Calculated properties

Q: What does LDA give for palladium-site indium (In_Pd) (12-fold site) in triclinic PdNi₂Ge₂ (P1) (1 in 6) (remark: doubtful: it includes the strain energy of another functional's geometry)?
A: The substitution energy is 1.66 eV.

Q: What does rVV10 give for ZrTiSe2Te2 (P2/m) (remark: without LO-TO splitting)?
A: The ω_max(Γ) is 243 cm⁻¹.